{"compound": "LuNbO4", "space_group": "P-4m2", "method": "MACE-MPA-0 (machine-learned potential)", "remark": "without LO-TO splitting", "highest phonon wavenumber at q = 0 (without LO–TO splitting) [cm⁻¹]": 629}